Simulation summary

With PET-OMat-S (machine-learned potential), we obtain for N₃Ta₂Ti in P-6 a cell volume per atom of 11.2 A^3/atom.
Calculations on TaW in Cmmm (+3% uniaxial strain along [100]) with EAM (force field) yield a cell volume per atom of 16.9 A^3/atom.
Calculations on Ba₂NbO₆Sc in P4/mmm with HSE03 yield a computed band gap of 1.52 eV.
Calculations on Sn4S2TeSe in Pm (+1.2% biaxial strain in the (001) plane) with HSE06@PBE (remark: doubtful: the step to a band edge, which was taken from another method's bands, may not hold here) yield a computed band gap of 1.12 eV.